[RPA+ on HSE06's orbitals] Si, Ga migration by the vacancy mechanism, diamond-cubic, on Si's site, paired with a vacancy of Si, charge 0, unpaired electrons: 1 (remark: HSE06's gap at that k-point is only 0.34 eV in one structure, and the RPA is unsure at small gaps; HSE06's own value at that k-point differs by 0.40 eV from that with the cell's usual sampling, so the defect's levels disperse or its state differs; The program warned of gap_may_close and lost_moment; this method missed its lab check): ΔE_m for three-dimensional migration = 1.38 eV
[DFT-r2SCAN] InP, interstitial C diffusion, zinc-blende, q = +2: ΔE_m for three-dimensional migration = 1.17 eV